DFT results

| formula | functional | formation energy with respect to the atom in crystalline silicon [eV] |
|---|---|---|
| Si hop via Si0–Si2+–O at the (001) Si/SiO2 interface (model A, entry 35, d_Si–Si = 2.37 Å, θ_Si–O–Si = 142°) | HSE06 (VASP, on relaxed structures) | 4.22 |